compound	space group	case	theory	remark	result
TiGeSi$_2$O$_8$	No. 143	-	GGA-PBEsol	-	m$_e$* 3.11 m_0
C$_7$H$_6$P$_2$	No. 4	-	r2SCAN+D3(BJ)	doubtful	directionally averaged hole effective mass (harmonic mean) 2.982 m_0
B2 NiMn	No. 221	+2% uniaxial strain along [001]	v2-sregTM	-	net magnetic moment μ 2.23 μB/atom
Ti$_3$Ni$_4$Ge$_2$Si$_2$	No. 71	+2% biaxial strain in the (001) plane, other dimensions held	r²SCAN	-	electronic DOS in a window of about ±0.4 eV centered on the Fermi energy 0.525 states/eV per atom; energy relative to the unstrained structure 12.91 meV atom⁻¹; average in-plane stress (σ$_{xx}$ + σ$_{yy}$)/2 (tensile > 0) 7.629 GPa